Calculated properties

optPBE-vdW gives InGa6N4As3 (R3m, no. 160) (+1% equibiaxial strain in (0001)) a calculated band gap of 0.00 eV.